Simulation summary

Formula; Space group; Theory; Average C Bader charge [e]; Average H Bader charge [e]; Average O Bader charge [e]; Average N Bader charge [e]; Average S Bader charge [e]
C9H11NO3S; P2_1/m, monoclinic; r²SCAN+rVV10; 0.40; 0.10; -1.17; -1.28; 0.06